[harmonic transition-state theory on optB88-vdW//rev-vdW-DF2] SiH3N(CH3)2* ⟶ SiH2N(CH3)2* + H* at the Si-terminated (011) facet of IrSi (lattice constants b < a < c) (remark: the same calculation in rev-vdW-DF2 missed its lab check on barriers; it probably has a faster way to split; the saddle is mainly another motion than the bond's breaking): log10 of the backward rate constant in s⁻¹ (300 °C, per site at unit coverages) = 0.7, log10 of the reaction probability per collision from the gas (300 °C) = 0.0